Computed values

Hf2Zr2O (space group P4/mmm), (100) surface by RPBE -> adsorption energy of H by RPBE -0.73 eV
LiMg$_2$Cd$_2$AlTe$_6$ (101) (space group C2, #5) by r2SCAN+rVV10 -> semilocal ionisation energy 5.84 eV, semilocal electron affinity 3.44 eV
Ta$_3$Hg$_2$C$_2$ (space group R-3m, #166) by r2SCAN meta-GGA -> shear modulus 79 GPa, Young's modulus 206 GPa
Zr$_6$SiSb$_2$ (space group P-6, #174) by r2SCAN meta-GGA -> shear modulus 57 GPa, Young's modulus 148 GPa
La$_2$Lu$_3$YMoSb$_2$ (011) (space group Amm2, #38) by r2SCAN meta-GGA -> surface energy 0.9 J/m2
ScGeTe (space group P4/nmm) by r2SCAN meta-GGA -> shear modulus 42 GPa, Young's modulus 103 GPa
Na3LaMo4O12 (space group Im-3) by r2SCAN meta-GGA -> energy of formation -2.4 eV/atom
La$_6$Th$_2$Ru$_{13}$Os$_3$ (space group R-3m, #166) by r2SCAN meta-GGA -> volume 19 Å³/atom
Mo$_2$N$_3$ (space group P6$_3$/mcm, #193), spin-restricted by r2SCAN+rVV10 -> volume 11 Å³/atom
Li2SrSiO4 (space group I-42m), (001) surface by r2SCAN meta-GGA (remark: may be polar) -> surface energy 2.1 J/m2
SrO (space group P6$_3$/mmc, #194) by a calculation of effective masses (r2SCAN on HSE06's structure, without spin-orbit coupling) -> holes' distance to the next band at their edge 0.26 eV
Al$_{35}$P$_{36}$H$_3$ (space group P3m1, #156) by r2SCAN meta-GGA -> density 2.30 g/cm³, energy above competing phases 18 meV/atom, cohesive energy 4.13 eV/atom
Y$_5$Ge$_3$ (10-12) (space group P6$_3$/mcm, #193) by r2SCAN+rVV10 -> surface energy 1.3 J/m2
CdSiN$_2$ (110) (space group Pna2$_1$, #33) by r2SCAN+rVV10 (remark: may be polar) -> surface energy 2.2 J/m2
Cu$_3$Sb (space group I-43d, #220) by r2SCAN meta-GGA -> bulk modulus 81 GPa
RbLaSiO$_4$ (space group Pnma, #62) by r2SCAN meta-GGA -> net moment 0.0 μB/atom
LaAg2AlTe4 (space group I-42m) by r2SCAN meta-GGA -> calculated band gap 0.1 eV
T2-phase Ta$_5$GeB$_2$ by r2SCAN meta-GGA -> shear modulus 168 GPa, Young's modulus 412 GPa
Tc6C2N (space group P-62m) by r2SCAN meta-GGA -> density 10.28 g/cm³, energy above competing phases -9 meV/atom, cohesive energy 6.53 eV/atom, states at Fermi level 0.29 per eV per atom
AgZn19Ge20N40 (space group P1) by r2SCAN meta-GGA -> energy of formation -0.3 eV/atom
HfMnSi (space group Pnma, #62) by r2SCAN meta-GGA -> largest atomic moment 3.06 μB, magnetisation 0.00 T, size of the spin polarisation at Fermi level 0.00 %, lead of parallel spins over the best other order -65 meV per magnetic atom
YScCu2 (space group Fm-3m), (331) surface by r2SCAN meta-GGA -> surface energy 1.4 J/m2
Ti$_7$Mo$_2$C$_6$Sb$_2$ (space group C2/m, #12), point defect He$_\text{i}$ by r2SCAN meta-GGA -> binding energy of one added He atom -1.42 eV, volume that one added He atom takes up 6.3 Å³, change of the cell's net moment with one He atom added 0.00 μB
rock salt MnO by r2SCAN meta-GGA -> density 5.48 g/cm³, energy above competing phases 37 meV/atom, cohesive energy 4.90 eV/atom; vs experimental value: density 5.4 g/cm³ (given as specific gravity), cohesive energy 219 kcal/mol (six-coordinate structure)